First-principles data

4H-SiC, complex of a B atom occupying a C lattice site and a F atom occupying a C lattice site, 4H polytype, charge +1, spin 1/2, on the quasi-cubic site of C and the quasi-cubic site of C, about C1 symmetry, nucleus: B with 4 Si at 1.87 to 1.96 Å, part of the defect, 4.9 Å from the atom with the most spin by r2SCAN on HSE06 geometries (remark: this charge is never the stable one) => ¹¹B nuclear quadrupole coupling eQV_zz/h 0.57 MHz, Voronoi spin population of the atom 0.013 electrons